PBEsol on HSE06 geometries gives the Ti-N pair (Ti_{Si}–Nᵢ) in 4H-SiC (4H polytype, charge 0, spin 1/2, on the quasi-cubic site of Si, about Cs symmetry, nucleus: Si with 4 C at 1.85 to 1.90 Å, 4.14 Å from the atom with the most spin, mean of 2 alike) (remark: the isotropic part lacks core polarization) an isotropic hyperfine constant a(²⁹Si) of -9.94 MHz and an anisotropic ²⁹Si hyperfine constant b (A∥ = a + 2b) of -1.55 MHz.